First-principles data

At the DFT (PBEsol) level, bcc iron shows a bulk modulus of 224 GPa. Measurements on it find a bulk modulus of 160 GPa (approximate value).
According to PET-OMat-S (machine-learned potential), Au4VO4 [I-42m, tetragonal] has a shear modulus (Hill average) of 21.58 GPa, a Young's modulus (Hill average) of 60.09 GPa, a Poisson's ratio (Hill average) of 0.392, a longitudinal speed of sound in a polycrystal of 3.399 km/s, a transverse speed of sound in a polycrystal of 1.431 km/s and an elastic Debye temperature of 192.0 K.